Q: What does transition-state theory on HSE06-D3(BJ)//r2SCAN+rVV10 give for the reaction O-[C4H12NSi]* + WF6 → O-WF5* + [C4H12NSi]F at a full inhibitor layer of bis(dimethylamino)dimethylsilane (bound by SiMe2(NMe2)2 + H* → SiC4H12N* + C2H7N; 2.1 per nm²), less one molecule per cell, on amorphous SiO<sub>2</sub> with 4.1 OH/nm² (in-plane cell area 1.45 nm², pressure of the gas 10 Pa) (remark: not checked against measurements; one patch of a glass that a learned potential made; the reference layer relaxed to a lower form; the slab has a lower form; with estimated vibrations)?
A: The log10 of the net rate per site in s⁻¹, ignoring competing reactions (250 °C) is -18.0, the log10 of the net rate per site in s⁻¹, ignoring competing reactions (400 °C) is -14.1 and the log10 of the net rate per site in s⁻¹, ignoring competing reactions (550 °C) is -11.6.